Simulation summary

r2SCAN gives MoNbCN in P4/mmm a cell volume per atom of 10.6 Å3/atom.
PET-OMAD-S (machine-learned potential) predicts that Sn6SSe2Te3 in C2/m (+2% biaxial strain in the (001) plane) has a cell volume per atom of 28.5 Å3/atom.